| compound | space group | theory | remark | energy of mixing from Mn and Fe in the Pm-3n structure [meV/atom] |
|---|---|---|---|---|
| MnFe3 | Pm-3n, cubic | LAK | doubtful: it includes the strain energy of another functional's geometry | -149.0 |